Calculated properties

* W2Ta in Cmcm, on the lattice of W2Mo: TASK near-Fermi-level density of states (DOS, window half-width ≈ 0.2 eV) 0.363 states/eV per atom